gaseous Mo(MeCp)(CO)⁻, triplet, anion of: carbonyl(methylcyclopentadienyl)molybdenum
functional: ωB97X-D3(BJ)
remark: a ground state's spin is unsure
zero-point energy: 3.225 eV

V_O + 2 F near the amorphous SiO2/amorphous InGaZnO4 interface, model 2, at a depth of 6.6 Å in amorphous InGaZnO4 from interface 1
functional: HISS
remark: one site in one model; a nearby site is lower; a lower state of another sort isn't counted; a lower structure may be missing; not checked against measurements
binding energy (positive if bound) relative to 2 free F atoms (Fermi level at the VBM of amorphous InGaZnO4): 4.67 eV
binding energy (positive if bound) relative to 2 free F atoms (Fermi level at mid-gap of amorphous InGaZnO4): 8.23 eV

B1-phase GaN with Zn occupying 25% and Zr occupying 25% of cation sites, zero stress, one Ga24Zn12Zr12N48 special quasirandom structure (SQS)
functional: HSE06 on r2SCAN+rVV10 geometries
remark: the same calculation in r2SCAN+rVV10 missed its lab check
energy relative to the wurtzite phase: 414.9 meV per formula unit

amorphous oxide with a metal composition of In:Ga:Zn = 1:1:4, O atom (bonded to 1 Ga and 3 Zn; 2.93 Å from the defect) at an O vacancy holding one H (charge +1; as H on metal; the missing O was bonded to 2 Ga and 1 Zn; nearest metals Zn at 1.9 Å, Ga at 1.9 Å, Ga at 1.9 Å, Ga at 3.2 Å and Ga at 3.4 Å)
functional: HSE06 on r2SCAN geometries
remark: such values missed their lab check; a learned potential made the glass
quadrupole coupling C_Q of ¹⁷O: -3.31 MHz

the reaction Mo(CH3NCH2)(N(CH3)2)3* → Mo(N(CH3)2)3* + CH3NCH2* on Si-terminated hexagonal MoSi2(10-11)
functional: rev-vdW-DF2
remark: this method puts whole depositions too far uphill
reaction energy (each species adsorbed separately): -1.16 eV

gaseous RhCp(CNMe), name: (cyclopentadienyl)(methyl isocyanide)rhodium
functional: PBE0-D3(BJ)//ωB97X-D3(BJ)
remark: not checked against measurements; a ground state's spin is unsure
vertical ionization energy: 6.11 eV
adiabatic ionization energy: 5.85 eV
vertical electron affinity: 0.45 eV
adiabatic electron affinity: 1.13 eV

gas-phase dissociation Nb(NtBu)(OH)3 → Nb(NtBu)(OH)2 + OH
functional: ωB97M-V//ωB97X-D3(BJ)
remark: not checked against measurements
bond dissociation energy at 0 K: 5.00 eV

gas-phase reaction Ti(OiPr)4 + SiH4 → TiH(OiPr)3 + SiH3(OiPr)
functional: transition-state theory on r2SCAN-D4//PBE0-D3(BJ)
remark: not checked against measurements; the saddle lies below the separated products; a lower saddle may have been missed
log10 of the rate per molecule in s⁻¹ under 100 Pa of the co-reactant (200 °C): -4.3
log10 of the rate per molecule in s⁻¹ under 100 Pa of the co-reactant (300 °C): -3.2
log10 of the rate per molecule in s⁻¹ under 100 Pa of the co-reactant (400 °C): -2.4

rupture of the Si–N linkage upon H2F3⁻ attack on Si(NH2)3–NHSiH3 (a molecular model of silicon nitride) in aqueous media, with 3 extra explicit water molecules and 1 M etchant, via an associative route
functional: r2SCAN-D4/SMD//B3LYP-D4
remark: this method missed its lab check
Gibbs energy of the reactant complex relative to the separated reactants (25 °C): -12.4 kJ/mol
Gibbs energy of the first transition state relative to the separated reactants (Si-F forms, 25 °C): 12.1 kJ/mol
Gibbs energy of the first intermediate relative to the separated reactants (adduct, 25 °C): -50.9 kJ/mol
Gibbs energy of the second transition state relative to the separated reactants (2 H transfers, 25 °C): -24.2 kJ/mol
Gibbs energy of the second intermediate relative to the separated reactants (adduct, 25 °C): -41.1 kJ/mol
Gibbs energy of the third transition state relative to the separated reactants (Si-N breaks, 25 °C): -16.3 kJ/mol

B-Ta2O5, Pt interstitial defect
functional: r2SCAN with HSE06 band edges
remark: not converged with the cell's size; a lower state may be missing; spin-orbit coupling matters here, and is left out; less sure for a partly filled d or f shell; an unsure finite-size correction; the carriers may be the host's own; a charge may not be stable; the host's gap is unsure
transition level above valence band (+6/+5): 0.35 eV
transition level below conduction band (+6/+5): 4.39 eV

Rh in No. 225, (111)[11-2] shear at a constant hydrostatic pressure of 8 GPa, other stress components relaxed, stress and strain relative to the hydrostatic state
functional: r2SCAN
volume change (at 17.5% shear strain): 1.2 %

bare W(110) surface, C atom (bonded to H and 2 C, and to 2 W of the surface; C-C 1.48 to 1.52 Å, C-surface W 2.29 to 2.49 Å) of intact adsorbed RuCp2, θ = 0.88 nm⁻²
functional: r2SCAN+rVV10
remark: partly dissociated, with a bond stretched by over 18%
bond length C-H: 1.18 Å
height above the adsorbate-free surface's top heavy atom: 1.9 Å